DFT results

formula  space group  functional  m$_e$* [mₑ]
CsSrMoF$_6$  Imma  r²SCAN+U  1.30